| crystal | case | theory | remark | result |
|---|---|---|---|---|
| a shorted capacitor of wurtzite Al0.67Sc0.33N (0001) between Pt(111) electrodes | 6 cation planes thick, ordered alloy with zigzag chains of the rarer cation, fcc Pt strained to fit the film, abrupt single-domain model | LDA on r2SCAN+rVV10 geometries | not checked against measurements; the film is so thin that its interfaces distort its middle | out-of-plane electric field E_z inside the film (negative if antiparallel to P) 1.4 MV/cm |
| amorphous oxide of In and Ga in the atomic ratio 1:5 | O atom (bonded to 1 In and 2 Ga; to 1 In and 3 Ga without the defect; 2.72 Å from the defect) at an O vacancy (charge +2; the missing O was bonded to 2 In and 2 Ga; nearest metals Ga at 2.0 Å, In at 2.4 Å, In at 3.0 Å, Ga at 3.1 Å and In at 3.3 Å) | HSE06 on r2SCAN geometries | such values missed their lab check; a learned potential made the glass; includes a lasting rearrangement of the glass | ¹⁷O quadrupolar coupling constant C_Q -4.61 MHz |